Simulation summary

With PBEsol on rescaled r2SCAN geometries, we obtain for an iodine interstitial defect (I_i) in titanium nitride (Fm-3m, cubic) (I_N plus the kicked-out N atom, p_HI = p_H2 = 1 bar, competing compounds not considered) (remark: not checked against measurements; the small cell strains the interstitial, raising its energy) a log10 of the solubility in I atoms per host atom (100 °C) of -199.0, a log10 of the solubility in I atoms per host atom (400 °C) of -112.6 and a log10 of the solubility in I atoms per host atom (800 °C) of -72.5.

With r2SCAN+rVV10 on rescaled r2SCAN geometries, we obtain for vacancy-trapped iodine in rhodium (Fm-3m, cubic) (equilibrium vacancies, 1 bar I2, compound formation excluded) (remark: not checked against measurements) a log10 of the solubility in I atoms per host atom (100 °C) of -35.4, a log10 of the solubility in I atoms per host atom (400 °C) of -21.7 and a log10 of the solubility in I atoms per host atom (800 °C) of -15.2.

Calculations on an iodine interstitial defect (I_i) in iridium (Fm-3m, cubic) (I2 partial pressure of 1 bar, provided no compound precipitates) with RPBE on rescaled r2SCAN geometries (remark: not checked against measurements; the small cell strains the interstitial, raising its energy) yield a log10 of the solubility in I atoms per host atom (100 °C) of -170.9, a log10 of the solubility in I atoms per host atom (400 °C) of -97.3 and a log10 of the solubility in I atoms per host atom (800 °C) of -63.1.

Calculations on an iodine interstitial defect (I_i) in copper dialuminide (I4/mcm, tetragonal) (I2 partial pressure of 1 bar, provided no compound precipitates) with PBEsol on rescaled r2SCAN geometries (remark: not checked against measurements; the small cell strains the interstitial, raising its energy) yield a log10 of the solubility in I atoms per host atom (100 °C) of -57.6, a log10 of the solubility in I atoms per host atom (400 °C) of -33.8 and a log10 of the solubility in I atoms per host atom (800 °C) of -22.7.

Calculations on an iodine interstitial defect (I_i) in tungsten (Im-3m, cubic) (p(HI) = p(H2) = 1 bar, assuming no compound formation) with r2SCAN+rVV10 on rescaled r2SCAN geometries (remark: not checked against measurements; the small cell strains the interstitial, raising its energy) yield a log10 of the solubility in I atoms per host atom (100 °C) of -204.5, a log10 of the solubility in I atoms per host atom (400 °C) of -115.6 and a log10 of the solubility in I atoms per host atom (800 °C) of -74.2.

With r2SCAN+rVV10 on rescaled r2SCAN geometries, we obtain for an iodine interstitial defect (I_i) in copper (Fm-3m, cubic) (I_Cu plus the kicked-out Cu atom, p_HI = p_H2 = 1 bar, competing compounds not considered) (remark: not checked against measurements; the small cell strains the interstitial, raising its energy) a log10 of the solubility in I atoms per host atom (100 °C) of -91.0, a log10 of the solubility in I atoms per host atom (400 °C) of -52.2 and a log10 of the solubility in I atoms per host atom (800 °C) of -34.1.